Simulation summary

According to r²SCAN, a Ga atom (with a share of the trapped electrons; neighbours O at 1.88, 1.90 and 1.91 Å; nearest metal In at 2.66 Å; 3.06 Å from the defect) at interstitial H (charge -1; as a hydroxyl; nearest metals Ga at 2.4 Å, Zn at 2.5 Å, Zn at 2.9 Å, Zn at 2.9 Å and Ga at 3.1 Å) in amorphous InGaZnO4 (cooled at 3 K/ps) (remark: a learned potential made the glass; metals trap two of the electrons, and in HSE06 such forms are almost never as stable as charge +1) has a change in atomic-sphere s occupancy Δns (same atom, with the defect minus without) of 0.05.